We ran TASK on r²SCAN geometries on ZnO:Nb (P63mc, [Nb] = 2.6×10²¹ cm⁻³, 6.25% of Zn sites) (regularly spaced neutral dopants, constrained to the pristine r2SCAN cell, no SO coupling) (remark: not checked against measurements; the Fermi level is uncertain) and found that its εF − εc is 1.645 eV.
We ran B2GP-PLYP-D3(BJ)//ωB97X-D3(BJ) on the gas-phase dipolar dissociation e⁻ + Ir(SiH3)(CO)3 → Ir(CO)3⁻ + SiH3⁺ + e⁻ (remark: not checked against measurements) and found that its Eth (thermochemical, 0 K) is 8.48 eV.
We ran PBEsol on r²SCAN+rVV10 geometries on SrSnO3 in its perovskite form ((110) epilayer, +2% equibiaxial strain, Pnma, pseudocubic axes chosen so that a ≤ b) (remark: not checked against measurements) and found that its a-axis Born effective charge averaged over the Sr atoms is 2.53 e, its average Z*bb(Sr) is 2.53 e, its mean cc component of the Born effective charge tensor of Sr is 2.53 e, its a-axis Born effective charge averaged over the Sn atoms is 4.29 e, its average Z*bb(Sn) is 4.29 e and its mean cc component of the Born effective charge tensor of Sn is 4.36 e.
We ran ωB97M-V//PBE0-D3(BJ) on the gas-phase reaction SbH2Me → SbH + CH4 (remark: not checked against measurements; the products need a change of spin) and found that its enthalpy of activation, ΔH‡, at T = 298 K for one step is 185.7 kJ/mol, its Gibbs free energy of activation at 298 K and 1 bar (one step) is 184 kJ/mol, its Gibbs free energy of activation at 500 K and 1 bar (one step) is 183 kJ/mol and its Gibbs free energy of activation at 700 K and 1 bar (one step) is 183 kJ/mol.
We ran DLPNO-CCSD(T)/CBS//B3LYP-D4 plus ωB97M-V/SMD solvation on the aqueous cleavage of the Si-C bond of Si(OH)3-CH2NH2 (a cluster model of a low-k film, as made or after a plasma) by water (3 further explicit waters, in pure water, associative path) (remark: this method missed its lab check) and found that its Gibbs free energy barrier at 25 °C (largest rise from the reactants or any preceding minimum) is 104.7 kJ/mol and its log10 of the pseudo-first-order Eyring rate constant per bond in s⁻¹ at 25 °C in pure water is -5.6.
We ran HSE06 on Ge on Ga's site in zinc-blende GaSb [F-43m] (with the pure elements as reservoirs) (remark: an unsure finite-size correction; not checked against measurements) and found that its E_form (EF at midgap) is 1.04 eV, its ground-state defect charge for EF − EV = Eg/2 is 1 e and its defect formation energy of the +1 charge state for EF at the valence band edge is 0.60 eV.
When low-density a-InGaZnO4 (4.75 g/cm³) with interstitial O (at a site where it rests at charge 0 as a peroxide ion, with O bonded to Ga at 1.90 Å, In at 2.28 Å, and O bonded to Zn at 2.15 Å, In at 2.25 Å, In at 2.26 Å, Fermi level at the conduction band minimum, against ½O2) is calculated with DD-PBE0 (remark: a learned potential made the glass; not checked against measurements, and a related check on crystals missed; one site in one model), the ΔEf (charge 0) is 0.84 eV.
We ran r2SCAN on Pd_i migration in 4H-silicon carbide (path: the lowest for long-range travel within one plane, charge 0) (remark: not checked against measurements) and found that its migration barrier Em is 0.83 eV.
We ran PBEsol on the band of the antisymmetric deformation of CH3 bonded to Si (2 modes per cell) at the reacting site after the step SiH3CH3(g) → SiH2CH3* + H* (at two bonded surface atoms (bare Si and bare Si)) on H-terminated Si(110) (apart from the reaction site) (in-plane cell area of 1.3 nm²) (remark: not checked against measurements; the product may have lower forms) and found that its IR intensity per cell with the field normal to the surface is 0.5 km/mol.
When an O atom (bonded to 1 In and 2 Ga at 1.80 to 2.27 Å) in a-In–Ga–Zn–O with cation ratio In:Ga:Zn = 2:1:1 (quenched sample no. 5, free of defects) is calculated with r2SCAN (remark: such values missed their lab check; a learned potential made the glass; the sign means little, as η is near 1), the ¹⁷O quadrupole coupling C_Q (eQV_zz/h) is 3.61 MHz and the EFG asymmetry parameter η is 0.94.
We ran HSE06 on vanadium (V, which isn't a vacancy) on In's site in bixbyite In2O3 [Ia-3] (on the 24d site with 6 O neighbours at a mean 2.19 Å) and found that its r_min(V–O), charge state q = +2 is 1.76 Å, its V displacement from the ideal lattice site, charge state +2 is 0.16 Å, its r_min(V–O), charge state q = +1 is 1.88 Å, its V displacement from the ideal lattice site, charge state +1 is 0.05 Å, its r_min(V–O), charge state q = 0 is 2.02 Å and its V displacement from the ideal lattice site, charge state 0 is 0.02 Å.
We ran r²SCAN+rVV10 on MoCl5 adsorbed on a full inhibitor layer of thiophene (bound by thiophene → C4H3S* + ½ H2; 3.9 per nm²) on TiN(100) (clean surface) (A = 1.78 nm² per cell) and found that its nearest-neighbor distance from the molecule's Mo to inhibitor S is 2.60 Å, its closest Cl···Ti contact, Cl of the molecule to Ti of the surface is 2.40 Å, its z(Mo, precursor) − z(top heavy atom, undisturbed layer) is -0.5 Å and its net Bader charge of the adsorbed molecule is -1.29 e.
When H on Se's site in γ-InSe [R3m] (on the 3a site with 3 In neighbours at a mean 2.65 Å) is calculated with DD-RSH-CAM, the r_min(H–In), charge state q = +1 is 2.04 Å and the H displacement from the ideal lattice site, charge state +1 is 1.01 Å.
We ran HSE06 (relaxed in HSE06) on one added water molecule (whole or as two hydroxyls) in amorphous In-Ga oxide (In:Ga = 2:1) (at a site beside a void where it rests at charge 0 as two hydroxyls, with O bonded to Ga at 1.91 Å, In at 2.25 Å, and O bonded to In at 2.09 Å, In at 2.13 Å) (remark: a learned potential made the glass; not checked against measurements, and a related check on crystals missed; one site in one model) and found that its dissociation energy ΔE_diss (intact molecule → two hydroxyls) is -0.73 eV.
When Ru(PhEt) adsorbed on Ru(10-15) (PhEt: ethylbenzene) is calculated with RPBE//rev-vdW-DF2 (remark: the same calculation in rev-vdW-DF2 missed its lab check), the formation energy relative to Ru(s), CH4(g) and H2(g) is 7.93 eV.
When the reaction O-H* + SiMe3(NMe2) → O-SiMe3* + HNMe2 (SiMe3(NMe2) = (dimethylamino)trimethylsilane) on Cu2O(100) with 5.6 bridging OH/nm² (model of native copper oxide) (A = 1.43 nm² per cell) is calculated with r²SCAN+rVV10 (remark: this method missed its lab check on barriers), the ΔE‡ (from the adsorbed state) is 0.76 eV and the transition-state energy referenced to the reactants at infinite separation is -0.21 eV.
We ran B3LYP-D4/C-PCM on water-solvated Si(OH)3-N(SiH3)2 (reactant state, dash marks the bond to be attacked) and found that its Si–N distance to the leaving group is 1.715 Å.
We ran scalar-relativistic r²SCAN on a two-atom system of uncharged F and Na in free space (minimum-energy electronic state among those found) and found that its HOMO energy at 0.35 Å is -5.76 eV, its HOMO energy at 0.4 Å is -4.88 eV, its HOMO energy at 0.45 Å is -4.43 eV, its HOMO energy at 0.5 Å is -4.19 eV, its HOMO energy at 0.6 Å is -3.97 eV and its HOMO energy at 0.7 Å is -3.87 eV.
We ran transition-state theory on rev-vdW-DF2//r²SCAN+rVV10 on tetrakis(dimethylamido)hafnium adsorbed on a full inhibitor layer of benzenethiol (bound by PhSH + OH* → C6H5S* + H2O; 4.2 per nm²), less one molecule per cell, on amorphous HfO2 with 6.7 OH per nm² (1.19 nm² cell) (remark: not checked against measurements; one patch of a glass that a learned potential made; with estimated vibrations) and found that its log10 k_des (k_des in s⁻¹) for desorption of the intact molecule at 150 °C is 11.7.
We ran r²SCAN ΔSCF on r²SCAN+rVV10 geometries on an N atom (in C2H6N; bonded to 2 C, and to Zn of the surface) of the adsorbed product of the step Hf(NMe2)4 → Hf(NMe2)3* + NMe2* on unfunctionalized (10-10) face of ZnO in the wurtzite structure (surface coverage 0.75 nm⁻²) (remark: not checked against measurements; the product may have lower forms) and found that its N 1s core-level shift with respect to N bound to 2 C and Hf in gas-phase Hf(NMe2)4 is -0.67 eV, its nitrogen 1s chemical shift (initial-state part, relative to nitrogen bonded to 2 C and Hf in TDMAH vapour) is 0.47 eV and its final-state contribution to the N 1s binding energy shift relative to N bonded to 2 C and Hf in gas-phase Hf(NMe2)4 is -1.14 eV.
We ran optB88-vdW//rev-vdW-DF2 on the reaction C2H2* → CHC* + H* on Co(0001) (remark: not checked against measurements) and found that its reaction energy E_rxn, non-interacting separate adsorbates is 0.28 eV.
We ran r²SCAN+rVV10 on a free-standing α-Al2O3(11-20) thin film (corundum, R-3c, 6 cation layers) (4.8 × 4.8 × 13.0 Å cell setting, surface peroxide formed by adding 1 O per face per 36 Å² cell) (remark: the same calculation in HSE06 missed its lab check; the k-mesh can miss a band edge) and found that its mean bulk-based ionization potential (IP) of the top and bottom surfaces is 8.97 eV.
We ran PBE0-D3(BJ)/SMD//B3LYP-D4 on the Si–N scission of a water-solvated silicon nitride cluster (Si(OH)3-NHSiH3) by HF in combination with the H3O⁺ cation (explicit solvation by 3 extra waters, 1 molar etchant in preassociated form, associative channel) (remark: this method missed its lab check; the change with temperature is unreliable; ωB97M-V's Si-N barriers are far below those from measured etch rates) and found that its base-10 logarithm of the per-bond Eyring rate in s⁻¹ at 80 °C and a pre-associated etchant concentration of 1 mol L⁻¹ is 6.6.
When delta-tantalum nitride [Fm-3m] (r2SCAN-optimized geometry) is calculated with r2SCAN (remark: the lattice has imaginary phonons at 295 K in one or more functionals), the resistivity–mean free path product, constant-λ approximation is 4.63 ×10⁻¹⁶ Ω m².
When Pca21-phase HfO2 doped with 12.5% Y and 6.25% Ti (cation-site basis) and containing 3.12% compensating O vacancies (O-site basis) (fully relaxed Hf26Y4Ti2O62 supercell, one special quasi-random structure) is calculated with r²SCAN+rVV10 (remark: not checked against measurements; the polar phase is strongly distorted), the BH is 218 GPa and the GH is 97 GPa.
When a free-standing 0.47 nm diameter [111] nanowire of W [Im-3m] (3 atoms per repeat, 300 K, current along the wire) is calculated with r2SCAN (remark: not checked against measurements; magnetic here, unlike the bulk, perhaps spuriously; functionals differ widely on its moments; another spin state competes), the ballistic conductance for a Fermi level shift of -0.2 eV is 5.57 G₀, the ballistic conductance for a Fermi level shift of -0.1 eV is 4.87 G₀, the ballistic conductance for a Fermi level shift of +0.1 eV is 5.38 G₀ and the ballistic conductance for a Fermi level shift of +0.2 eV is 5.61 G₀.
We ran r²SCAN+rVV10 on the reaction [C5H9O2]* + MoCl5 → Cl* + [C5H9O2]MoCl4 at a full inhibitor layer of pivalic acid (bound by tBuCOOH + OH* → C5H9O2* + H2O; 2.8 per nm²) on a-SiO2 with an OH site density of 4.1 sites/nm² (A = 1.45 nm² per cell) (remark: an unconfirmed saddle; one patch of a glass that a learned potential made; the slab has a lower form) and found that its interatomic distance between the reacting molybdenum and oxygen atoms at the transition state is 3.59 Å, its interatomic distance between the reacting chlorine and silicon atoms at the transition state is 2.23 Å, its interatomic distance between the reacting molybdenum and chlorine atoms at the transition state is 2.63 Å and its interatomic distance between the reacting oxygen and silicon atoms at the transition state is 2.10 Å.
When a single Mo adatom on Cu(100) with Ti in a quarter of its top layer is calculated with transition-state theory on r²SCAN+rVV10 (remark: not checked against measurements; the adatom is metastable, as it's lower once it enters or rearranges the surface; the added element's arrangement is assumed; the prefactor is assumed, and may be tenfold off), the kex per path, adatom ↔ surface atom (T = 25 °C) is 3.4e+08 s⁻¹, the kex per path, adatom ↔ surface atom (T = 100 °C) is 3.1e+09 s⁻¹, the kex per path, adatom ↔ surface atom (T = 250 °C) is 4.1e+10 s⁻¹ and the kex per path, adatom ↔ surface atom (T = 400 °C) is 1.8e+11 s⁻¹.
We ran PBEsol on hexagonal La2B3Br [P-6m2] (r2SCAN-optimized geometry) and found that its ballistic-limit conductance per cross-sectional area, current crossing the (0001) plane is 0.186 ×10¹⁵ S/m², its ballistic-limit conductance per cross-sectional area, current crossing the (10-10) plane is 0.197 ×10¹⁵ S/m², its ballistic-limit conductance per cross-sectional area, current crossing the (11-20) plane is 0.195 ×10¹⁵ S/m² and its ballistic-limit conductance per cross-sectional area, current crossing the (10-11) plane is 0.204 ×10¹⁵ S/m².
We ran r²SCAN+rVV10 on the reaction [C6H6N]* + Hf(NMe2)4 → NMe2* + [C6H6N]Hf(NMe2)3* (Hf(NMe2)4 = tetrakis(dimethylamido)hafnium) at a full inhibitor layer of aniline (bound by aniline + OH* → C6H6N* + H2O; 2.3 per nm²) on hydroxylated m-ZrO2(-111) surface (4.5 bridging OH/nm²) (A = 1.33 nm² per cell) (remark: not checked against measurements; from a constrained structure, not a true saddle; the top may be a constrained point on the way into the layer) and found that its transition-state energy referenced to the reactants at infinite separation is -0.51 eV.
We ran PBEsol + Boltzmann transport with a constant mean free path on hexagonal YNiAl [P-62m] (r2SCAN-optimized geometry) (remark: the same calculation in r2SCAN missed its lab check; a component's sign depends on the scattering that is assumed; so anisotropic that a polycrystal's value can lie far from the mean) and found that its 295 K ordinary Hall coeff. (low field, B along a, − for electrons, + for holes) is 0.752 ×10⁻¹⁰ m³/C, its RH (ordinary, B → 0, B ∥ c, T = 295 K, negative if electron-like) is 0.134 ×10⁻¹⁰ m³/C and its ordinary Hall effect (OHE) coefficient averaged over orientations at 295 K (weak field, negative for electrons) is 0.546 ×10⁻¹⁰ m³/C.
When the aqueous oxidation of the Si-Si bond of Si(SiH3)(SnH3)(OH)-SiH3 (a cluster model of SiGeSn) by H2O2 (3 further explicit waters, etchant at 1 mol/L, one-step oxidation) is calculated with ωB97M-V/SMD//B3LYP-D4 (remark: this method missed its lab check; a lower path may exist; probably too high, as this functional overestimates saddles with a long O-O bond), the Gibbs free energy barrier at 25 °C (largest rise from the reactants or any preceding minimum) is 140.0 kJ/mol, the log10 of the Eyring rate constant per bond (s⁻¹) at 25 °C and 1 M etchant is -11.7 and the common logarithm of the per-bond second-order rate constant k2 in L mol⁻¹ s⁻¹ (Eyring theory, 25 °C, infinite dilution) is -11.7.